Simulation summary

According to r²SCAN, GaSiHS (Pnma, orthorhombic) has a bulk modulus B0 of 28 GPa.
According to r²SCAN, Y5In4 (Pnma, orthorhombic) has a bulk modulus B0 of 59 GPa.